Calculated properties

## SiO2(101) surface in the α-cristobalite phase with a silanol number of 4.9 OH/nm² (single silanols), etch step (*O)3SiCl + HCl(g) + H2O(g) → (*O)2SiCl2 + *OH + H2O(g) (HCl breaking the Si-O back bond, with H2O as the proton's relay), in-plane cell area of 1.63 nm²
RPBE//r2SCAN+rVV10 results
remark: r2SCAN+rVV10 missed its lab check on barriers; a better way to the gas may need less; a higher saddle may lie on the way; a lower path may exist; a proton is already shared or passed in the adsorbed state
overall activation energy (maximum energy rise from any state to any later state, desorption included): 2.40 eV